| Formula | Space group | Theory | Remark | Result |
|---|---|---|---|---|
| La3AuSnS7 | P63 | r2SCAN | - | electron effective mass in the ab plane 1.7 m₀; electron effective mass along [001] 0.85 m₀ |
| MnIn(BO3)2 | P-1 | r2SCAN+U | - | n(B 2p) per atom summed over filled states 1.0; mean energy of the filled boron 2p states measured from the valence band edge -5.28 eV; n(O 2p) per atom summed over filled states 4.9; mean energy of the filled oxygen 2p states measured from the valence band edge -3.68 eV |
| Ca₂NiRhGa | Imm2, no. 44 | r2SCAN | - | principal EFG component Vzz at the Ca site -2.78 ×10²¹ V/m²; EFG asymmetry parameter η at the Ca site 0.67; magnitude of CQ(Ca) 2.74 MHz; frequency of the uppermost Ca NQR line 0.560 MHz; principal EFG component Vzz at the Ni site -5.89 ×10²¹ V/m²; EFG asymmetry parameter η at the Ni site 0.32 |
| HfNbAl₂ | P4/mmm, no. 123 | r2SCAN | - | small-sphere absorption in water over the 400–700 nm range 16 μm²/μm³; small-sphere absorption in water over the 700–1350 nm range 5.4 μm²/μm³ |
| Sc₂MoO₆ | P4₂/mnm, no. 136 | r2SCAN shifted to the HSE06 gap | - | no(589 nm) 2.45; refractive index n in the crystallographic c direction at λ = 589 nm 2.52 |
| W₂CoPt | I4/mmm, no. 139 | r2SCAN | metallic, and in good metals electrons carry most of the heat | K/G 2.26; longitudinal sound velocity 4.99 km/s; sound velocity vT (shear mode) 2.63 km/s; average sound velocity 2.94 km/s; Debye temp. 361 K; minimum lattice thermal conductivity κ_min 0.97 W m⁻¹ K⁻¹ |
| WMo₂Te₄Se₂ | P3m1, no. 156 | r2SCAN+rVV10 shifted to the HSE06 gap | - | calculated onset–gap separation (E_onset − E_gap) 0.90 eV; direct-transition absorption onset at α = 10 × 10⁴ cm⁻¹ 1.67 eV; direct-transition absorption coefficient α(589 nm) 32 per μm; ideal solar conversion efficiency of a 0.5 micron thick PV cell without phonon-assisted absorption 6.3 % |
| PtTiF₆ | C2/m, no. 12 | HSE06 | - | calculated minimum direct energy gap 3.17 eV; calculated band gap including spin-orbit coupling 2.87 eV; calculated minimum vertical band gap in the presence of SOC 2.96 eV |